Calculations on a substitutional Cl impurity at the S site in ordered HfS0.5SeTe0.5 (space group No. 156) (+1.2% biaxial strain in the (0001) plane (indexed on the ordered cell), 1 in 4) with PBE+D3(BJ) (remark: doubtful) yield an electronic density of states near the Fermi level (within about 0.4 eV) of 0.265 states/eV per atom.
Calculations on Fe6AlAsN2 (space group No. 121) with r2SCAN meta-GGA yield an electronic density of states near the Fermi level (within about 0.4 eV) of 0.698 states/eV per atom, a spin polarization near the Fermi level of -44.26 % and a largest on-site spin moment of 2.003 μ_B.
Calculations on Al4B2O (space group No. 8) with WC yield an electronic density of states near the Fermi level (within about 0.4 eV) of 0.090 states/eV per atom.
With DFT (PBE), we obtain for a substitutional Nb impurity at the Hf site (next to 6 C) in Hf4C3N (space group No. 221) (sublattice concentration 1/16) an electronic density of states near the Fermi level (within about 0.4 eV) of 0.207 states/eV per atom.
With r2SCAN+rVV10, we obtain for a substitutional Br impurity at the Te site (site 3 of 8) in ZrMo3Te8 (space group No. 6) (sublattice concentration 1/16) an electronic density of states near the Fermi level (within about 0.4 eV) of 0.485 states/eV per atom.
Calculations on a neutral Pt-on-Fe antisite in FePt2Ni (space group No. 123) (32-atom host supercell) with r2SCAN meta-GGA yield an electronic density of states near the Fermi level (within about 0.4 eV) of 0.639 states/eV per atom, a spin polarization near the Fermi level of -47.42 %, a net magnetic moment of the simulation cell (spin only) of 36.89 μ_B and a largest on-site spin moment of 3.451 μ_B.
Calculations on a neutral Si vacancy (site 2 of 9) in CSi3 (space group No. 6) (24-atom host supercell) with DFT-LDA yield an electronic density of states near the Fermi level (within about 0.4 eV) of 0.187 states/eV per atom.
Calculations on WReO6 (space group P4/mmm) with r2SCAN meta-GGA yield an electronic density of states near the Fermi level (within about 0.4 eV) of 0.162 states/eV per atom.
With r2SCAN meta-GGA, we obtain for Ru3RhAl4 (space group No. 229) an electronic density of states near the Fermi level (within about 0.4 eV) of 0.627 states/eV per atom.
Calculations on a substitutional I impurity at the Te site (site 2 of 2) in Hf4TaS6Te4 (space group No. 164) (sublattice concentration 1/16) with rev-vdW-DF2 yield an electronic density of states near the Fermi level (within about 0.4 eV) of 0.361 states/eV per atom.
Calculations on a neutral Ge vacancy in Si4C3Ge (space group No. 25) (32-atom host supercell) with DFT-LDA yield an electronic density of states near the Fermi level (within about 0.4 eV) of 0.082 states/eV per atom.
Calculations on a substitutional Fe impurity at the Rh site in Zr2Rh (space group No. 140) (sublattice concentration 1/8) with r2SCAN meta-GGA yield an electronic density of states near the Fermi level (within about 0.4 eV) of 1.125 states/eV per atom.